tetragonal Ag3AuIn8 (space group I4/m) was studied in DFT (LDA) (remark: doubtful: it includes the strain energy of another functional's geometry), where its energy relative to the P422 ordering equals 1.388 meV per atom.